First-principles data

HSE06 gives In3GaAs2Sb2 in Pmm2 a calculated Eg (direct) of 0.186 eV. DD-RSH-CAM predicts that O8 Si1 Sn3 in No. 21 has a calculated Eg (direct) of 5.340 eV.